Calculated properties

Calculations on Zn6Cu2CO in No. 123 with PBE yield a calculated E_gap of 0.0 eV.
With PBEsol0, we obtain for HfSnO4 in No. 51 (-3% isotropic strain within the (100) plane) a calculated E_gap of 5.6 eV.
Calculations on YScSi2O7 in C2 (+1% biaxial strain in the (001) plane) with PBE yield a calculated E_gap of 4.6 eV.
With HSE06@PBE, we obtain for In4Se3S in No. 156 (+1.5% (0001) biaxial strain, out-of-plane dimension fixed) a calculated E_gap of 0.9 eV.